{"formula": "CCHCHCHC* → CHCHCHC* + C* on O-precovered Ru(0001) (9.8 O/nm²)", "case": "1.02 nm² cell", "xc": "r2SCAN+rVV10//rev-vdW-DF2", "remark": "not checked against measurements", "reaction energy (each species adsorbed separately) [eV]": 1.40}